compound & case & theory & remark & IR intensity per cell from the dynamic dipole normal to the surface [km/mol] \\
\hline
low-cristobalite SiO2(101) (single-silanol coverage: 4.9 nm⁻²) & band of the antisymmetric C-H stretch of CH3 bonded to Si (6 modes per cell) at the reacting site after the step O-H* + SiMe3(NMe2) → O-SiMe3* + HNMe2, 1.6 nm² surface cell & PBEsol & not checked against measurements; the product may have lower forms & 8.9 \\